First-principles data

SCAN+rVV10 predicts that HfZrRu2Sn2 (P-4m2) has a volume of 20.7 Å³/atom.

DFT-HSE06 predicts that NiRuW2 (P4/mmm) has a volume of 13.8 Å³/atom.

optB86b-vdW predicts that RuPtO4 (Cmmm) has a net magnetic moment of 0.07 μB/atom.

DFT-r2SCAN gives Hf3Zn2In (P4/mmm) a volume of 18.9 Å³/atom.

PET-MAD-S 1.6 (machine-learned potential) gives Cu2GaScO4 (P-3m1) (superlattice with a 1 + 1 repeat) a bulk modulus of 156 GPa.

DFT-HSE06 gives HfAl5 (Cmmm) (+1% uniaxial strain along [001]) a density of states within about 0.2 eV of the Fermi level of 0.444 states/eV per atom, an energy relative to the unstrained cell of 0.749 meV/atom and a uniaxial stress, positive in tension of 1.099 GPa.

DFT-PBEsol predicts that Ga4N2PAs (I-42m) has a volume of 15.9 Å³/atom.

GW (G₀W₀@HSE06) predicts that GaIn2P2Sb (I-4m2) (under 0.5 GPa pressure) has a calculated band gap of 0.99 eV.

DFT-r2SCAN predicts that Mo2CrTa3 (P4/mmm) has a density of 13.62 g/cm³, a mean distance to the nearest neighbour of 2.739 Å, a lattice constant a of 3.176 Å, a lattice constant c of 9.510 Å and a mean distance from the Cr site to its 8 nearest neighbours of 2.710 Å.

r2SCAN+rVV10 gives AgRu2Ta (I-4m2) a calculated band gap of 0.00 eV.

HSE12s predicts that FeTa5 (P4/mmm) (remark: doubtful: it relaxed to a cell whose proportions differ from the given one's by over 8%) has a lowest optical phonon at the zone centre (negative if imaginary) of 74.55 cm⁻¹.

BEEF-vdW gives Cd3ZnS3Te (P3m1) a volume of 27.5 Å³/atom.